rhombohedral PbSr₄O₆ (space group R3̄c); MN15; theoretical bandgap: 4.83 eV
ZnTi₂N, slab cut parallel to the (101̄0) plane, ca. 13 Å thick, outermost titanium exchanged for hafnium; PBEsol; theoretical bandgap: 0.00 eV
Mg3CdS4 (space group P-43m); HSE06; theoretical bandgap: 3.77 eV
hexagonal V₂NAs (space group P6₃/mmc), (112̄0) face, 6.1 Å slab; HSE06; theoretical bandgap: 0.00 eV
Ni₇Nb₆, slab cut parallel to the (101̄1) plane, ca. 8 Å thick, outermost niobium exchanged for zirconium; HSE06; theoretical bandgap: 0.00 eV
orthorhombic Nb₅Ti (space group Cmmm), (100) face, 6.9 Å slab; HSEsol; theoretical bandgap: 0.00 eV
hexagonal Al₃MnY₃Si₂ (space group P6̄2m), (101̄0) face, 11.8 Å slab; HSE03 (remark: not the ground state); theoretical bandgap: 0.00 eV
tetragonal RhNbBaAs₂ (space group I4̄m2), (100) face, 8.2 Å slab; WC; theoretical bandgap: 0.00 eV
CaSb (space group P63/mmc); GAM; theoretical bandgap: 0.00 eV
Cd3Hg2Se5 (space group R3m); BEEF-vdW; theoretical bandgap: 0.00 eV
trigonal Ir₂LaMgGe₂ (space group P3̄m1), (101̄0) face, 15.0 Å slab; HSE06; theoretical bandgap: 0.00 eV
MgCN2, (11-20) film, about 8 Å thick, with Ba for the outermost Mg; HSE06; theoretical bandgap: 2.46 eV
tetragonal CuPt₅W₄ (space group P4/mmm), (110) face, 7.7 Å slab; LDA; theoretical bandgap: 0.00 eV
orthorhombic AlZnNO (space group Pca2₁), (100) face, 5.5 Å slab; HSE06; theoretical bandgap: 3.30 eV
BaMg2Au (space group Cmcm), (001) surface, 4.2 Å film; r2SCAN+SOC; theoretical bandgap: 0.00 eV
trigonal Ti₂TaO₆ (space group P3̄1m), (112̄0) face, 5.0 Å slab; PBEsol+SOC (remark: doubtful: the gap is so narrow that the bands may be crossed or inverted); theoretical bandgap: 0.04 eV